Calculated properties

Formula & Space group & Theory & Optical reflectivity R at 450 nm [%] & Optical reflectivity R at 550 nm [%] & Optical reflectivity R at 633 nm [%] & Optical reflectivity R at 650 nm [%] \\
\hline
CaAgZn & Imm2 & r2SCAN & 72 & 73 & 72 & 71 \\